## clean tungsten (110) surface, Mo(C6H6)2 adsorbed on a full inhibitor layer of (dimethylamino)trimethylsilane (bound by SiMe3(NMe2) → SiC5H14N* + ½ H2; 2.0 per nm²), less one molecule per cell,, 1.48 nm² surface unit cell
r2SCAN+rVV10 results
remark: not checked against measurements; a structure isn't fully relaxed
molecular adsorption energy, E(surface + molecule) − E(surface) − E(molecule): -3.51 eV

## gaseous Zn(allyl), name: (allyl)zinc
r2SCAN-D4//ωB97X-D3(BJ) results
remark: not checked against measurements
VIE: 7.12 eV
IE_ad: 7.04 eV
E(neutral) − E(anion) with both at the neutral equilibrium geometry: 0.97 eV
electron affinity E(optimized neutral) − E(optimized anion): 1.12 eV
vertical photodetachment energy of the anion: 1.16 eV